DFT results

H2 adsorbed on a full inhibitor layer of N,N-dimethylaniline (bound by PhNMe2 → C8H10N* + ½ H2; 1.9 per nm²) on clean ruthenium (0001) surface (A = 1.57 nm² per cell) was studied in RPBE//r2SCAN+rVV10 (remark: r2SCAN+rVV10 missed its lab check on layers' densities and losses), where its adsorption energy of the intact molecule, negative when bound equals 0.14 eV.
Within r2SCAN+rVV10, MoO2Cl2 adsorbed on amorphous HfO2 with 6.7 × 10¹⁴ F atoms/cm² (A = 1.19 nm² per cell) (remark: not checked against measurements; includes a rearrangement of the surface; one patch of a glass that a learned potential made; the slab has a lower form) is found to have an adsorption energy of the intact molecule, negative when bound of -1.50 eV.
Tricarbonyl(trimethylenemethane)ruthenium adsorbed on a full inhibitor layer of (dimethylamino)trimethylsilane (bound by SiMe3(NMe2) → SiC5H14N* + ½ H2; 2.0 per nm²) on clean copper (100) surface (A = 1.01 nm² per cell) was studied in rev-vdW-DF2//r2SCAN+rVV10 (remark: not checked against measurements), where its adsorption energy of the intact molecule, negative when bound equals -0.48 eV.
Co(CO)3(NO) adsorbed on amorphous SiO2 film surface with an areal OH density of 4.1/nm² (A = 1.45 nm² per cell) was studied in r2SCAN+rVV10 (remark: not checked against measurements; one patch of a glass that a learned potential made; the slab has a lower form), where its adsorption energy of the intact molecule, negative when bound equals -0.70 eV.